At the rev-vdW-DF2 level, Ho2Hg in Pnma (remark: 4f levels left out) shows a calculated VBM–CBM gap of 0.00 eV.